Simulation summary

We ran r²SCAN on Ca3MnN8Nb3 [R-3m] and found that its total magnetic moment per atom is 0.00 μB per atom.

When AmLiO8W2 [P2/c] is calculated with r²SCAN, the total magnetic moment per atom is 0.50 μB per atom.

When MgCoO2 [P21/m] is calculated with r2SCAN+U, the total magnetic moment per atom is 0.00 μB per atom.

When Co2PdZr [P4/mmm] is calculated with r²SCAN, the total magnetic moment per atom is 0.45 μB per atom.

We ran r2SCAN+rVV10 on C11H11CuNO7 [P-1] and found that its total magnetic moment per atom is 0.00 μB per atom.

We ran r²SCAN on CuLa5Pb3 [P63/mcm] and found that its total magnetic moment per atom is 0.21 μB per atom.

We ran r²SCAN on Fe3Rh12Ru [P4/mmm] and found that its total magnetic moment per atom is 0.25 μB per atom.

When Sr8Mn3N9 [P21/c] is calculated with r²SCAN, the total magnetic moment per atom is 0.00 μB per atom.

When Mn3Rh [I4/mmm] is calculated with r²SCAN, the total magnetic moment per atom is 0.05 μB per atom.

We ran r²SCAN on Cu3Fe2Pd4 [C2/m] and found that its total magnetic moment per atom is 0.83 μB per atom.

When Eu2OsH6 [Fm-3m] is calculated with r²SCAN, the total magnetic moment per atom is 1.56 μB per atom.

When AgMn2Te4 [Fd-3m] is calculated with r2SCAN+rVV10, the total magnetic moment per atom is 1.01 μB per atom.

We ran r²SCAN on Cs3F9HgK2 [P-3m1] and found that its total magnetic moment per atom is 0.13 μB per atom.

When Ni4Pd3Pt2 [C2/m] is calculated with r²SCAN, the total magnetic moment per atom is 0.61 μB per atom.

We ran r2SCAN+rVV10 on GdHgRbSe3 [Cmcm] and found that its total magnetic moment per atom is 0.00 μB per atom.

When Co6LiP4 [P-6m2] is calculated with r²SCAN, the total magnetic moment per atom is 0.00 μB per atom.